Computed values

At the r2SCAN+rVV10 level, Zn2MgPBr3 (#6) shows a volume per atom of 26.4 A^3/atom.

At the rVV10 level, NbTa3S8 (#166) (lattice parameters set to Ta3NbSe8 values) shows a theoretical band gap of 0.00 eV.